Simulation summary

According to PET-MAD, by classical dynamics, PdNiTe (space group Pnma, no. 62) (temperature: 800) has a mean linear thermal expansion from 300 K to 800 K in dynamics under a universal potential of 20.0 10⁻⁶/K.